Computed values

| Crystal | Space group | Case | Functional | Remark | Result |
|---|---|---|---|---|---|
| TiTa2Si6 | C222 | +1.6% uniaxial strain along [100], other dimensions held | PW91 | - | electronic density of states near the Fermi level (within about 0.2 eV) 0.238 states/eV per atom |
| InI | - | isolated sheet | HSE06@PBE | - | theoretical smallest direct gap 2.542 eV |
| AlB4P5 | Cm | - | GFN1-xTB (tight binding) | - | V/N 13.7 Å3/atom |
| KNO3-IV | - | +3% biaxial strain in the (001) plane | HSE06@PBE | - | theoretical smallest direct gap 5.081 eV |
| Fe3Pd4Ni2Si3 | P-3m1, trigonal | - | MACE-MPA-0 (machine-learned potential) | - | V/N 13.0 Å3/atom |
| GdScO3 | Pnma, orthorhombic | +0.8% uniaxial strain along [010] | PET-OMat-S (machine-learned potential) | - | E_strain 0.417 meV atom⁻¹; uniaxial tensile stress (negative in compression) 1.251 GPa |
| NbVO4 | Cmmm, orthorhombic | +0.75% biaxial strain in the (001) plane | MACE-MPA-0 (machine-learned potential) | not the ground state | V/N 11.7 Å3/atom |
| CsRb4 | C2/m | - | PET-OMAD-S (machine-learned potential) | - | V/N 89.1 Å3/atom |